Simulation summary

## Co₃MoSiGe₃ [P1], at 7.5 GPa
r2SCAN results
DOS within ~0.2 eV of E_F: 0.742 states/eV per atom

## Sc₂NAs [R3̄m]
r2SCAN results
DOS within ~0.2 eV of E_F: 0.218 states/eV per atom
mean Fermi speed: 5.717 10⁵ m/s
arithmetic mean of the Voigt and Reuss shear moduli: 68.87 GPa
Hill-averaged Young's modulus: 176.5 GPa
C11: 192.8 GPa
C12: 103.0 GPa

## Ta₂Ti₂HfN₅ [R3̄m]
AM05+SOC results
remark: doubtful
DOS within ~0.2 eV of E_F: 0.376 states/eV per atom

## RhPtW₆ [P4/mmm], +1% uniaxial strain along [001]
PBEsol results
DOS within ~0.2 eV of E_F: 0.879 states/eV per atom
E_strain: 0.916 meV per atom
tension-positive uniaxial stress: 1.893 GPa

## V7Mo2 [C2/m], +2.25% biaxial strain in the (100) plane
BEEF-vdW results
DOS within ~0.2 eV of E_F: 1.377 states/eV per atom

## BaCuTe2 [P4/nmm], +1% biaxial strain in the (001) plane, other dimensions held
rVV10 results
DOS within ~0.2 eV of E_F: 0.267 states/eV per atom

## CaF2-type Al₂Pt
BEEF-vdW results
DOS within ~0.2 eV of E_F: 0.399 states/eV per atom
mean Fermi speed: 9.968 10⁵ m/s

## Mo₂Ti₂C₃ [R3̄m]
r2SCAN results
DOS within ~0.2 eV of E_F: 0.518 states/eV per atom

## AlBaBr₆ [Fm3̄m], at 6 GPa
AM05 results
DOS within ~0.2 eV of E_F: 0.963 states/eV per atom

## Bi₃Sb₂Se₂ [C2/m], on the lattice of Bi3Sb2Te2
LDA results
DOS within ~0.2 eV of E_F: 0.382 states/eV per atom

## Ca3Ag4In2 [C2/m]
r2SCAN results
DOS within ~0.2 eV of E_F: 0.523 states/eV per atom

## SnHg₄Se₅ [R3̄m], on the lattice of Pb4SnSe5
PBEsol results
remark: doubtful
DOS within ~0.2 eV of E_F: 0.325 states/eV per atom